harmonic transition-state theory on r²SCAN+rVV10//rev-vdW-DF2 gives the reaction Ru(EtCp)(dmpd)* → Ru(dmpd)* + (EtCp)* on Ru(10-11) (dmpd: 2,4-dimethylpentadienyl) (remark: the same calculation in rev-vdW-DF2 missed its lab check on barriers; a lower path, on which other bonds change too, may exist; DFT didn't follow the whole path) a base-10 logarithm of the forward reaction rate constant in s⁻¹ at 200 °C of -1.5, a base-10 logarithm of the forward reaction rate constant in s⁻¹ at 300 °C of 1.1, a base-10 logarithm of the forward reaction rate constant in s⁻¹ at 400 °C of 3.0, a lg(k_rev/s⁻¹) at 300 °C, site-normalised, unit coverages of -31.3 and a log₁₀ of the surface reaction probability per collision from the gas phase at 300 °C of 0.0. harmonic transition-state theory on r²SCAN+rVV10//rev-vdW-DF2 gives the reaction IrO(EtCp)* → IrO* + (EtCp)* on Ir(111) (remark: the same calculation in rev-vdW-DF2 missed its lab check on barriers; an adsorbate's ring lies on the surface, and has nearly left its metal; a much lower path may exist; DFT didn't follow the whole path) a base-10 logarithm of the forward reaction rate constant in s⁻¹ at 200 °C of 1.5, a base-10 logarithm of the forward reaction rate constant in s⁻¹ at 300 °C of 3.4 and a base-10 logarithm of the forward reaction rate constant in s⁻¹ at 400 °C of 4.7. harmonic transition-state theory on rev-vdW-DF2 gives the reaction Rh(acac)(cod)* → Rh(cyclo[CH2CH2CHCHCH2CHCHCH])(acac)* + H* on Rh(211) precovered with 5.6 Al per nm² (1.78 nm² cell, acac: acetylacetonate, cod: 1,5-cyclooctadiene) (remark: this method missed its lab check on clean surfaces' barriers; it may split as it lands; may be too fast, as any rise to the separated fragments isn't counted) a base-10 logarithm of the forward reaction rate constant in s⁻¹ at 200 °C of 0.8, a base-10 logarithm of the forward reaction rate constant in s⁻¹ at 300 °C of 2.8 and a base-10 logarithm of the forward reaction rate constant in s⁻¹ at 400 °C of 4.2. harmonic transition-state theory on optB88-vdW//rev-vdW-DF2 predicts that the reaction MoCp2* + O* → Mo(Cp)* + cyclo[CH(O)CHCHCHCH]* on Mo(321) (remark: the same calculation in rev-vdW-DF2 missed its lab check on barriers; an adsorbate's ring lies on the surface, and has nearly left its metal; the barrier may be far too high, as the path may not begin at the reactant's lowest pose; only an estimate, as no saddle converged) has a log10 of the forward rate constant in site⁻¹ s⁻¹ at 200 °C and unit coverages of -14.6, a log10 of the forward rate constant in site⁻¹ s⁻¹ at 300 °C and unit coverages of -9.6 and a log10 of the forward rate constant in site⁻¹ s⁻¹ at 400 °C and unit coverages of -6.1.